Zr₃CN (space group R3c), neutral native nitrogen interstitial, 30-atom supercell
functional: AM05
mean density of states in a window of roughly ±0.4 eV centred on EF: 0.508 states/eV per atom

W₂Mo₂SeTe₇ (space group Pm)
functional: hybrid DFT (HSE06)
calculated VBM–CBM gap: 1.2 eV